Simulation summary

EuNi2As2 in P4/nmm | GGA-PBE | ΔE_f: -0.75 eV atom⁻¹
Mn2MoCl6 in Pnnm | r²SCAN+U | ΔE_f: -1.39 eV atom⁻¹
trimanganese tetroxide in I41/a, No. 88 | GGA-PBE | ΔE_f: -1.58 eV atom⁻¹; vs experimental value: Mn3O4 (I41/amd): formation enthalpy -1387 kJ/mol (298 K)
Ge2HS4Cl in P1, No. 1 | r²SCAN+D4 | ΔE_f: -0.45 eV atom⁻¹
NaBaFeIrO6 in R3, No. 146 | r²SCAN+U | ΔE_f: -1.74 eV atom⁻¹
LiVPO4 in Cmcm | PBE+U | ΔE_f: -2.55 eV atom⁻¹
Mg5CdS6 in P-3m1, No. 164 | r²SCANh | ΔE_f: -1.54 eV atom⁻¹
NaAlSi2O6 in P2 | r²SCAN | ΔE_f: -2.96 eV atom⁻¹; vs experimental value: NaAlSi2O6 (dehydrated analcite): formation enthalpy -713.5 kcal/mol (298 K)
Li2MnFe2O5 in P1, No. 1 | r²SCAN | ΔE_f: -1.91 eV atom⁻¹
V3Zn5Al4 in I4/mmm, No. 139 | r²SCAN | ΔE_f: -0.21 eV atom⁻¹
RbIF8 in I4mm | r²SCAN | ΔE_f: -1.78 eV atom⁻¹
Li7Cu2Ga in Imma, No. 74, no spin | r²SCAN | ΔE_f: -0.05 eV atom⁻¹
Y2NiGe2 in Immm | GGA-PBEsol | ΔE_f: -0.82 eV atom⁻¹
dipotassium ditelluride in I4/mcm, No. 140 | r²SCAN | ΔE_f: -1.00 eV atom⁻¹
tantalum carbosulfide in P3m1, No. 156 | r²SCAN+rVV10 | ΔE_f: -1.09 eV atom⁻¹
CsRbTeO3 in P63 | GGA-PBE | ΔE_f: -1.45 eV atom⁻¹
monoclinic dysprosium(III) oxide in C2/m, No. 12 | GGA-PBEsol | ΔE_f: -3.63 eV atom⁻¹; vs experimental value: Dy2O3 (Ia-3): formation enthalpy -446.8 kcal/mol (298 K)
CsK4CuSb2 in R-3m, No. 166 | r²SCAN+rVV10 | ΔE_f: -0.50 eV atom⁻¹
Hf2Ir2Au in P4/mbm, No. 127 | GGA-PBE | ΔE_f: -0.73 eV atom⁻¹
Na2Mn5Ge2O10 in C2, No. 5 | r²SCAN+U | ΔE_f: -1.93 eV atom⁻¹
strontium manganese trioxide in P63/mmc, No. 194 | r²SCAN+U | ΔE_f: -2.50 eV atom⁻¹
TlY2Cl7 in Cmmm, No. 65 | HSE06 | ΔE_f: -2.20 eV atom⁻¹
Rb2Pt3Se4 in Fmmm, No. 69 | HSE06 | ΔE_f: -0.85 eV atom⁻¹
Sr3Co(CN)3 in P63/m | r²SCAN | ΔE_f: -0.73 eV atom⁻¹